Simulation summary

We ran DFT (r2SCAN) on La1 Rh4 Sn2 Y1 [P6̄m2, No. 187] and found that its rhodium 4d occupation number per atom is 8.5, its centroid of the occupied Rh 4d PDOS (EF = 0) is -2.18 eV, its tin 5s occupation number per atom is 1.3, its centroid of the occupied Sn 5s PDOS (EF = 0) is -8.13 eV, its tin 5p occupation number per atom is 2.6 and its centroid of the occupied Sn 5p PDOS (EF = 0) is -3.35 eV. We ran r2SCAN+rVV10 on Ba1 Rb2 Se4 Sn1 [I4̄2m, No. 121] and found that its Ba quadrupolar coupling constant CQ (absolute value) is 79.6 MHz, its highest ν_NQR(Ba) is 39.8 MHz, its EFG tensor eigenvalue Vzz for Sn is -0.55 ×10²¹ V/m², its (Vxx − Vyy)/Vzz at the Sn site is 0.00, its EFG tensor eigenvalue Vzz for Se is 34.5 ×10²¹ V/m² and its (Vxx − Vyy)/Vzz at the Se site is 0.12. When Br4 Cs2 Hg1 [Pnma, No. 62] is calculated with r2SCAN+rVV10, the heat of formation is -1.4 eV atom⁻¹. We ran DFT (r2SCAN) on La2 Mg1 Sr1 [P4mm, No. 99] and found that its calculated energy band gap is 0.0 eV.